{"formula": "ZrYKO4", "sg": "P-421m", "xc": "PBEsol", "theoretical band gap [eV]": 3.37}
{"formula": "LuSbBr3", "sg": "P-3", "xc": "HSE06", "theoretical band gap [eV]": 1.62}
{"formula": "TaTlO3", "sg": "Pm-3m", "xc": "HSE06", "theoretical band gap [eV]": 1.45}
{"formula": "famatinite Cu3SbS4", "sg": "I-42m", "xc": "HSE06", "theoretical band gap [eV]": 0.43, "measured": "band gap = 0.74 eV (famatinite, 298 K)"}